DFT (PBEsol) run on Ag5Mg5Zn2 (#12), Sn_Zn, 1 in 6 finished: near-Fermi-level density of states (DOS, window half-width ≈ 0.4 eV) = 0.294 states/eV per atom
HSE03 run on ordered PtCoSi0.5Ge0.5 (#99) finished: near-Fermi-level density of states (DOS, window half-width ≈ 0.4 eV) = 0.218 states/eV per atom, spin polarization near the Fermi level = -40.65 %, largest local magnetic moment (spin contribution) = 1.401 Bohr magnetons
AM05 run on CaHf3N (#166) finished: near-Fermi-level density of states (DOS, window half-width ≈ 0.4 eV) = 0.773 states/eV per atom
BEEF-vdW run on rock salt zirconium carbide finished: near-Fermi-level density of states (DOS, window half-width ≈ 0.4 eV) = 0.157 states/eV per atom
optB86b-vdW run on FeB-type titanium monosilicide (#62), Mg_Si, 25% Mg finished: near-Fermi-level density of states (DOS, window half-width ≈ 0.4 eV) = 0.699 states/eV per atom
WC run on C3N3Nb2W4 (#156), Ta_Nb (next to 6 C), 16.7% Ta finished: near-Fermi-level density of states (DOS, window half-width ≈ 0.4 eV) = 0.270 states/eV per atom
r²SCAN+SOC run on cubic palladium diselenide, vanadium atom occupying a palladium lattice site, 1 in 8 finished: near-Fermi-level density of states (DOS, window half-width ≈ 0.4 eV) = 0.611 states/eV per atom
DFT (r2SCAN) run on YPdTl (P31m) finished: near-Fermi-level density of states (DOS, window half-width ≈ 0.4 eV) = 0.582 states/eV per atom
r²SCAN+D3(BJ) run on niobium diselenide (NbSe2) (#194), Li_Nb (site 1 of 2), 1 in 12 finished: near-Fermi-level density of states (DOS, window half-width ≈ 0.4 eV) = 0.599 states/eV per atom
r²SCAN+rVV10 run on Ti2Ni2Cu2InAl (P-4m2), neutral Ti vacancy (8-fold site), 32-atom cell finished: near-Fermi-level density of states (DOS, window half-width ≈ 0.4 eV) = 0.553 states/eV per atom
HISS run on ScHf3Al8 (Cm), Tl substituting for Al (site 2 of 4), 1 in 24 finished: near-Fermi-level density of states (DOS, window half-width ≈ 0.4 eV) = 0.266 states/eV per atom
r²SCAN+SOC run on ClLa5Sn3 (#193), C_Cl, 1 in 4 finished: near-Fermi-level density of states (DOS, window half-width ≈ 0.4 eV) = 0.647 states/eV per atom